{"formula": "amorphous InGaZnO4 of low density (5.24 g/cm³)", "case": "Zn atom (with a share of the trapped electrons; neighbours O at 1.92 and 1.94 Å; nearest metal Ga at 2.55 Å; 1.4 Å from the defect) at an O vacancy (charge 0; the missing O was bonded to 1 Ga and 2 Zn; nearest metals Zn at 1.4 Å, Zn at 1.6 Å, Ga at 1.6 Å, Zn at 3.5 Å and Ga at 3.6 Å)", "xc": "HSE06 ΔSCF on r2SCAN geometries", "remark": "not checked against measurements; a learned potential made the glass", "core-level Zn 2p binding-energy shift (relative to its element's mean in the defect-free film) [eV]": 0.37}